{"formula": "Cd2PCl", "sg": "R3m", "xc": "PBEsol", "remark": "without LO-TO splitting", "highest phonon wavenumber at q = 0 (without LO–TO splitting) [cm-1]": 300}
{"formula": "PtNi4", "sg": "I4/mmm", "case": "spins ferromagnetic", "xc": "PBEsol+SOC", "magnetic moment per atom [μ_B/atom]": 0.5}
{"formula": "Se4TeZr", "sg": "C2/m", "case": "-3% equibiaxial strain in (100)", "xc": "v2-sregTM", "calculated energy band gap [eV]": 0.5}
{"formula": "Ge3PbTe4", "sg": "Pm-3m", "xc": "r²SCAN", "ΔEf [eV/atom]": -0.1}
{"formula": "AgF6GaSn", "sg": "P3", "case": "+1.5% equibiaxial strain in (0001)", "xc": "HSE06", "calculated direct gap Eg,dir [eV]": 5.280}
{"formula": "PbCa3O4", "sg": "Pm-3m", "xc": "PBEsol+D3", "hole eff. mass (directional harmonic avg.) [m_0]": 0.103, "Hill shear modulus [GPa]": 66.69, "modulus of elasticity (Hill average) [GPa]": 167.3, "second-order elastic constant C11 [GPa]": 222.6, "second-order elastic constant C12 [GPa]": 59.20}
{"formula": "ordered Cd0.125Zn0.875O", "sg": "P3m1", "xc": "r2SCAN50", "calculated energy band gap [eV]": 4.9}
{"formula": "CdSc2Zr", "sg": "P4/mmm", "case": "+2.25% equibiaxial strain in (001)", "xc": "N12", "remark": "doubtful", "elastic strain energy [meV atom⁻¹]": 4.327}
{"formula": "CoHfSi", "sg": "Pnma", "case": "+2.4% equibiaxial strain in (001)", "xc": "r²SCAN", "calculated energy band gap [eV]": 0.0}
{"formula": "BrCl14P3", "sg": "I4/m", "case": "under uniaxial strain of -3% in the [110] direction", "xc": "PET-OMAD-S+D3(BJ) (machine-learned potential)", "cell volume per atom [Å³/atom]": 24}
{"formula": "CoPd3", "sg": "R-3m", "case": "at 15 GPa", "xc": "HSE06", "magnetic moment per atom [μ_B/atom]": 0.7, "experiment": "CoPd3 (phase not stated) at ambient pressure: saturation moment per atom 0.85 μB (extrapolated to 0 K and infinite field, magnetic induction)"}
{"formula": "CdHgZn2S4", "sg": "Ama2", "xc": "HSE06", "calculated energy band gap [eV]": 2.0}